{"formula": "the reaction Ru(dmbd)(CO)3* → Ru(CO)3* + dmbd* on Ru(10-15) precovered with 11.8 H per nm²", "case": "1.69 nm² cell, dmbd: 2,3-dimethylbutadiene", "xc": "harmonic transition-state theory on RPBE//rev-vdW-DF2", "remark": "DFT didn't follow the whole path; may be too fast, as any rise to the separated fragments isn't counted", "log10 of the reactive sticking coefficient at 300 °C, neglecting site blocking by the layer": -20.5}